First-principles data

With PBEsol on HSE06 geometries, we obtain for Sn on Ga's site next to interstitial O in β-Ga2O3 [C2/m] (charge 0, spin 1/2, on the Ga site with 6 O at a mean 2.00 Å, about C1 symmetry, nucleus: Ga with 6 O at 1.93 to 2.10 Å, 2.77 Å from the atom with the most spin) (remark: this charge is never the stable one) a ⁶⁹Ga nuclear quadrupole coupling eQV_zz/h of 15.0 MHz and a net unpaired spin inside the atomic Voronoi polyhedron of -0.002 electrons. With r²SCAN on HSE06 geometries, we obtain for S on N's site next to a vacancy of Ga in wurtzite GaN [P63mc] (charge 0, spin 1, about C1 symmetry, nucleus: Ga with 4 N at 1.93 to 1.96 Å, 1.93 Å from the atom with the most spin, the higher in isotropic coupling's size of 2 such) a ⁶⁹Ga nuclear quadrupole coupling eQV_zz/h of 10.1 MHz and a net unpaired spin inside the atomic Voronoi polyhedron of -0.008 electrons.